DFT results

An O vacancy (charge 0; 2.5 Å into the amorphous InGa3Zn2O8 from the interface; nearest its centre are Zn at 1.6 Å, In at 1.6 Å and Ga at 2.1 Å) in a stack of a-HfO2 on a-InGa3Zn2O8 was studied in PBEsol on HSE06 geometries (remark: atoms' shifts narrowly missed their lab check; one small model of the interface), where its Zn 2p ΔBE due to the defect (initial state, single atom, r = 1.6 Å from the defect centre) equals 0.81 eV, its In 3d ΔBE due to the defect (initial state, single atom, r = 1.6 Å from the defect centre) equals 0.65 eV, its Ga 2p ΔBE due to the defect (initial state, single atom, r = 2.1 Å from the defect centre) equals 0.60 eV, its O 1s ΔBE due to the defect (initial state, single atom, r = 2.7 Å from the defect centre) equals 0.21 eV, its Ga 2p ΔBE due to the defect (initial state, single atom, r = 2.8 Å from the defect centre) equals 0.14 eV and its initial-state O 1s BE shift due to the defect for the atom with the lower of 2 distinct values 2.8 Å from its center equals 0.06 eV.

Within PBEsol on HSE06 geometries, an O vacancy with added NH (charge 0; at the interface; nearest its centre are H at 0.5 Å, N at 0.5 Å and Ga at 2.1 Å) in a stack of amorphous Al2O3 on amorphous InGaZn4O7 (remark: atoms' shifts narrowly missed their lab check; one small model of the interface; includes a wider rearrangement of the stack; atoms move off their sites) is found to have a Zn 2p ΔBE due to the defect (initial state, single atom, r = 3.4 Å from the defect centre) of 0.13 eV, an initial-state O 1s core-electron binding energy shift (ΔCEBE) induced by the defect on one atom lying 3.4 Å from its centre, the 3rd of 3 classes at that radius from highest to lowest value of -1.39 eV, a defect-induced ΔEB(O 1s) (initial state, one atom 3.4 Å from the defect center, 2nd highest of 3 distinct values there) of -0.32 eV and a change in O 1s binding energy on introducing the defect (initial-state model, single-atom value, highest among 3 kinds of site 3.4 Å from the defect centre) of 0.43 eV.

Within PBEsol on HSE06 geometries, an O vacancy with 2 N in place of 2 O beside it (charge 0; 1.1 Å into the amorphous InGaZn4O7 from the interface; nearest its centre are Zn at 1.2 Å, N at 1.6 Å and N at 1.9 Å) in a stack of a-HfO2 on a-InGaZn4O7 (remark: atoms' shifts narrowly missed their lab check; one small model of the interface; includes a wider rearrangement of the stack) is found to have a Zn 2p ΔBE due to the defect (initial state, single atom, r = 1.2 Å from the defect centre) of 0.05 eV, a Ga 2p ΔBE due to the defect (initial state, single atom, r = 2.0 Å from the defect centre) of -0.09 eV, an O 1s ΔBE due to the defect (initial state, single atom, r = 2.7 Å from the defect centre) of 0.18 eV, a Zn 2p ΔBE due to the defect (initial state, single atom, r = 2.8 Å from the defect centre) of 0.01 eV, an O 1s ΔBE due to the defect (initial state, single atom, r = 2.8 Å from the defect centre) of -0.64 eV and a Hf 4f ΔBE due to the defect (initial state, single atom, r = 2.8 Å from the defect centre) of -0.22 eV.